The (110) surface of OsRhAl2 (Fm-3m) (8.4 Å film) was studied in DFT-PBEsol, where its density of states within about 0.2 eV of the Fermi energy equals 0.591 states/eV per atom. Within r2SCAN+SOC, the (101) surface of intermetallic RhPt (P4/mmm) (15.8 Å thick film) is found to have a density of states within about 0.2 eV of the Fermi energy of 1.685 states/eV per atom.